DFT results

## KMn2O4 (P-1)
DFT-HSE06 results
computed band gap: 2.06 eV

## Ag2Cl4LiRb (I222)
DFT-HSE06 results
computed band gap: 2.91 eV

## Np2O6Y (P-1)
r2SCAN+U results
computed band gap: 0.78 eV

## MgN2O6 (Pca21)
DFT-HSE06 results
computed band gap: 5.71 eV

## BaCr2H6 (Cmmm)
DFT-r2SCAN results
computed band gap: 0.29 eV

## AsNa4S8Y3 (R-3m)
DFT-HSE06 results
computed band gap: 2.73 eV

## IrLa5S4 (I4/m)
DFT-HSE06 results
computed band gap: 0.00 eV

## RbNdBeF6 (P21/m)
DFT-HSE06 results
remark: 4f levels left out
computed band gap: 9.59 eV

## Na3Sc3HfO8 (R-3m)
DFT-HSE06 results
computed band gap: 5.77 eV

## AlBFe (Pmma)
DFT-HSE06 results
computed band gap: 0.00 eV

## BeCsO4P (Pnma)
DFT-HSE06 results
computed band gap: 7.12 eV

## Cl4CuPu (C2/c)
DFT-HSE06 results
computed band gap: 3.01 eV